First-principles data

| Compound | Symmetry | Case | Functional | Remark | Result |
|---|---|---|---|---|---|
| ditantalum silicide (Ta2Si) | I4/mcm | - | DFT-r2SCAN | not checked against measurements | product ρλ of resistivity and mean free path (constant mean free path, along a) 18.1 ×10⁻¹⁶ Ω m²; product ρλ of resistivity and mean free path (constant mean free path, along c) 14.3 ×10⁻¹⁶ Ω m²; product ρλ of resistivity and mean free path (constant mean free path, averaged over directions) 16.6 ×10⁻¹⁶ Ω m² |
| scandium trialuminide (Al3Sc) | Pm-3m | Ta impurity, chemical-potential range limited by precipitation of the pure elements or by vacancies forming spontaneously, without other compounds as competing phases | PBEsol on r2SCAN geometries | the same calculation in r2SCAN missed its lab check; this route is in doubt | equilibrium activation energy of diffusion by Al vacancies, from its most stable site (Al-rich) 4.94 eV; equilibrium activation energy of diffusion by Al vacancies, from its most stable site (Sc-rich) 2.28 eV |
| aminated m-HfO2(001) with 3.8 bridging NH2 and 3.8 bridging OH per nm² | - | etch step *Hf + *OH + HF(g) → *Hf-F + H2O(g) (HF turning OH into H2O), 1.06 nm² slab cell | transition-state theory on ωB97M-V//r2SCAN+rVV10 | not checked against measurements; the products lie above the transition state; the surface is metastable, as it has a lower form | log10 of the rate of crossing the barrier in s⁻¹ (from the gas at 1 Torr, per free site, 250 °C) 4.6; log10 of the rate of crossing the barrier in s⁻¹ (from the gas at 1 Torr, per free site, 600 °C) 3.5; log10 of the rate constant of crossing the barrier in s⁻¹ (from the adsorbed state, 25 °C) 10.8; log10 of the rate constant of crossing the barrier in s⁻¹ (from the adsorbed state, 250 °C) 11.2; log10 of the rate constant of crossing the barrier in s⁻¹ (from the adsorbed state, 600 °C) 11.4 |
| isolated Cd atom on suspended single-layer h-BN containing a hexavacancy (one hexagonal ring removed) | - | relaxed adsorbed position, 66 atoms per periodic cell of the sheet | HSE06+rVV10 on r2SCAN+rVV10 geometries | - | highest filled level relative to the vacuum (on the atom's side) -5.69 eV; lowest empty level relative to the vacuum (on the atom's side) -3.73 eV |
| thermal ALD of CuAl2 on Al-terminated θ-CuAl2(001) from [CuI]3, then AlI3, then H2 | - | doses: 10 Pa for 2 s then 100 Pa for 10 s then 100 Pa for 10 s, with 5 s purges | a mean-field microkinetic model on rev-vdW-DF2 (worse than guessing on published processes) | this model missed its lab check; growth from the precursor alone may be false; saturation is unsure, as dense layers rebuild the surface; no growth of CuAl2; that may be false, as this functional puts deposition too far uphill; growth may be false, as a reactant would probably just condense | net Al growth per cycle (100 °C) 0.00 atoms/nm²; net Cu growth per cycle (100 °C) 0.048 atoms/nm² |
| CHCHC adsorbed on Si-terminated tetragonal WSi2(112) | - | - | RPBE//rev-vdW-DF2 | the same calculation in rev-vdW-DF2 missed its lab check | formation energy (against CH4(g) and H2(g)) 3.93 eV |
| clean TiN(100) surface | - | reaction MoCp2H2 → C10H11Mo* + H* (by C-H scission, with the H going to the surface's N; MoCp2H2 = bis(cyclopentadienyl)dihydridomolybdenum), in-plane cell area 1.16 nm² | rev-vdW-DF2//r2SCAN+rVV10 | r2SCAN+rVV10 missed its lab check on barriers; a higher saddle may lie on the way; crowded by its periodic images; the adsorbed molecule has a nearly broken bond | activation barrier (from the adsorbed state) 1.24 eV |
| ZnInGaO4 | R3m | interstitial Mg, ordered model, charge +2, no free-carrier scattering, 1e20 defects/cm³, 300 K, relaxation-time approximation | PBEsol (partly with r2SCAN force constants) + T-matrix and Boltzmann transport | the same calculation in r2SCAN missed its lab check on dopants that give free carriers; the defect's scattering is probably a little low; the real, disordered material conducts heat much less well | phonon frequency (below which 50% of the heat is carried) 1.3 THz; phonon mean free path (below which 50% of the heat is carried) 290 nm |
| amorphous Si3N4 with 4.3 NH2 and 4.3 NH per nm² | - | reaction N-H* + APTES → N-Si(OEt)2(C3H8N)* + EtOH (APTES = (3-aminopropyl)triethoxysilane), 1.16 nm² cell, gas at 10 Pa | transition-state theory on r2SCAN+rVV10 | this method missed its lab check on sticking probabilities; a higher saddle may lie on the way; crowded by its periodic images; its edge-sharing tetrahedra may be unusually reactive; one patch of a glass that a learned potential made; the slab has a lower form; with estimated vibrations | log10 of the net rate per site in s⁻¹, ignoring competing reactions (150 °C) -5.7; log10 of the net rate per site in s⁻¹, ignoring competing reactions (250 °C) -5.4; log10 of the net rate per site in s⁻¹, ignoring competing reactions (350 °C) -5.3; log10 of the net rate per site in s⁻¹, ignoring competing reactions (450 °C) -5.1 |
| elemental silicon (Si) | - | substitutional Y dopant, charge 0, spin 1/2, about C1 symmetry, nucleus: Si with 4 Si at 2.36 to 2.37 Å, 3.07 Å from the atom with the most spin, mean of 2 alike | PBEsol on HSE06 geometries | sensitive to the k-mesh; the isotropic part lacks core polarization | isotropic ²⁹Si hyperfine coupling a -18.2 MHz; axial ²⁹Si hyperfine coupling b (A∥ = a + 2b) -0.79 MHz |
| wurtzite-type GaN with scandium on 33.3% of the cation sites, filling adjoining basal planes sequentially | - | σ = 0, Ga32Sc16N48 cell, uniform +P → layered hexagonal → −P switching | DFT (LDA) | - | spontaneous polarization (half the charge switched along c) 122.9 μC/cm² |
| Si-Si bond breaking by HO2⁻ in water via the O-O-preserving pathway for silicon modeled as a Si(SiH3)F2-SiH3 cluster | - | 3 additional explicit H₂O, etchant at 1 mol L⁻¹, associative reaction path | LC-ωPBE-D3(BJ)/SMD//B3LYP-D4 | this method missed its lab check | Gibbs energy of the reactant complex relative to the separated reactants (25 °C) 20.3 kJ/mol; Gibbs energy of the intermediate relative to the separated reactants (adduct, 25 °C) -42.5 kJ/mol; Gibbs energy of the second transition state relative to the separated reactants (Si-O forms, Si-Si breaks and H transfer, 25 °C) 26.7 kJ/mol; Gibbs energy of the product complex relative to the separated reactants (25 °C) -140.3 kJ/mol |
| decomposition of surface-bound CH2CHCHCH2 to surface-bound CH2CHCCH2 and hydrogen adatom on Ir(211) | - | - | harmonic transition-state theory on rev-vdW-DF2 | this method missed its lab check on barriers | log10 of the forward rate constant in s⁻¹ (200 °C) 4.8; log10 of the forward rate constant in s⁻¹ (300 °C) 6.2; log10 of the forward rate constant in s⁻¹ (400 °C) 7.2; log10 of the backward rate constant in s⁻¹ (300 °C, per site at unit coverages) 7.5; log10 of the reaction probability per collision from the gas (300 °C) 0.0 |
| diamond-cubic Ge | Fd-3m | N on Ge's site next to interstitial H, at the measured lattice, charge 0, C3v symmetry, local vibrational mode: the 3rd highest of 4 | DFT-HSE06 | - | harmonic wavenumber (64-site cell, one k-point) 441 cm-1 |
| amorphous Si2N2O (1.7 NH2/nm², 3.4 OH/nm², 3.4 NH/nm²) | - | aniline adsorbed, cell footprint 1.18 nm², gas pressure set to 10 Pa | transition-state theory on HSE06-D3(BJ)//r2SCAN+rVV10 | not checked against measurements; one patch of a glass that a learned potential made; the slab has a lower form | log10 of the equilibrium fractional coverage by the intact molecule, ignoring reactions (250 °C) -5.2 |
| the reaction N2H4* → 2 NH2* on Ru(10-15) | - | - | harmonic transition-state theory on optB88-vdW//rev-vdW-DF2 | the same calculation in rev-vdW-DF2 missed its lab check on barriers | log10 of the forward rate constant in s⁻¹ (200 °C) 11.3; log10 of the forward rate constant in s⁻¹ (300 °C) 11.7; log10 of the forward rate constant in s⁻¹ (400 °C) 12.0; log10 of the backward rate constant in s⁻¹ (300 °C, per site at unit coverages) -10.9; log10 of the reaction probability per collision from the gas (300 °C) 0.0 |